Computed values

DFT-r2SCAN run on ZrAu6Ga [C2/m] finished: unscreened plasma energy of free electrons = 3.64 eV, least unscreened plasma energy over polarisations = 2.75 eV, lowest plasmon = 11.58 eV, plasmonic quality −ε1/ε2 at 633 nm = 0.23, sunlight absorbed by an opaque piece = 38 %, daylight through a 10 nm film = 19 %
r²SCAN+rVV10 shifted to the HSE06 gap run on Cs₂H₂Cl₃F [Fmm2] finished: refractive index at 589 nm (along a) = 1.55, refractive index at 589 nm (along b) = 1.64, refractive index at 589 nm (along c) = 1.58
DFT-r2SCAN run on double perovskite barium holmium tantalate finished: electrons per atom (filled shells, Ba 5p) = 5.9, band centre from the valence band top (filled shells, Ba 5p) = -10.76 eV, electrons per atom (filled shells, Ho 5d) = 1.4, band centre from the valence band top (filled shells, Ho 5d) = -2.44 eV, electrons per atom (filled shells, Ta 5d) = 2.4, band centre from the valence band top (filled shells, Ta 5d) = -3.18 eV
r²SCAN+rVV10 run on YCl₂F [Immm] finished: field gradient Vzz (F) = 3.59 ×10²¹ V/m², field gradient's asymmetry (F) = 0.05
DFT-HSE06 run on Cs₃Mo₄O₄(PO₄)₃ [P1] finished: calculated least direct gap = 1.50 eV
DFT-r2SCAN run on BaPrTcN₄ [P2₁/m] finished: nearest neighbours (Tc–N) = 1.78 Å, nearest neighbours (Pr–N) = 2.47 Å, nearest neighbours (Ba–N) = 2.83 Å
DFT-r2SCAN run on Ba₃Sr₆Zn [P3̄m1] finished: electrons per atom (filled shells, Ba 5p) = 6.0, band centre from the Fermi level (filled shells, Ba 5p) = -14.66 eV, electrons per atom (filled shells, Zn 3d) = 10, band centre from the Fermi level (filled shells, Zn 3d) = -7.38 eV
r²SCAN+rVV10 run on tachyhydrite (CaMg₂Cl₆·12H₂O) finished: nearest neighbours (O–H) = 0.97 Å, nearest neighbours (Mg–O) = 2.05 Å, nearest neighbours (H–Cl) = 2.12 Å, nearest neighbours (Ca–Cl) = 2.75 Å